Calculated properties

compound	space group	theory	mean interband ε2 from 800 to 2500 nm
NbIn₂	P4/mmm	DFT-r2SCAN	26
LuFe₂Si₂	I4/mmm	DFT-r2SCAN	28
CaVRh₂	P4/mmm	DFT-r2SCAN	35
Nb2VGa2	P4/mbm	DFT-r2SCAN	36
Mg₄Pd₁₅Bi	P4/mmm	DFT-r2SCAN	44
V₄Ru₅Zn	P4/mmm	DFT-r2SCAN	41
Pd₅BiTe	P4/mmm	DFT-r2SCAN	27
CrMnFeAl	R3m	DFT-r2SCAN	42
La₂MgNi₄As₃	P-4m2	DFT-r2SCAN	24
ZrNbGe₂Sb₂	P4mm	DFT-r2SCAN	17
CaZrPt₂Ga₂	P-3m1	DFT-r2SCAN	20
Cu3CoO6	Cmmm	r²SCAN+U	12
YCuIn	P-62m	DFT-r2SCAN	33
BaScGe	P4/nmm	DFT-r2SCAN	11
Sc6PTe3Se2	C2/m	DFT-r2SCAN	18
Hf₄S	P2/c	DFT-r2SCAN	26
SrLa2Ga4	Immm	DFT-r2SCAN	29
NiPdAu	P4/nmm	DFT-r2SCAN	42
ScTi₂AlN	P4/mmm	DFT-r2SCAN	18
Hf₂TiTaN	P4/mmm	DFT-r2SCAN	32
Fe₂RhAu	P4/mmm	DFT-r2SCAN	23
HoIrGe2	Immm	DFT-r2SCAN	24
W₄Mo₃	C2/m	DFT-r2SCAN	23
Y₂RhAl₈	P4/mmm	DFT-r2SCAN	25